First-principles data

hybrid DFT (HSE06) predicts that MnTi₃ [No. 71] has a mean atomic volume of 15.1 A^3/atom.